Simulation summary

With r²SCAN, we obtain for sulfur interfacial diffusion at the coincidence-lattice interface of Rh(111) against Ta-terminated WC-type TaN(0001) (near-coincidence 16:13 cell, rotated through 13.9°, TaN layer under 1.5% and 1.5% in-plane strain) (remark: this method missed its lab check; an idealized interface) an energy difference between substitutional S and the most stable state of S there of 0.00 eV.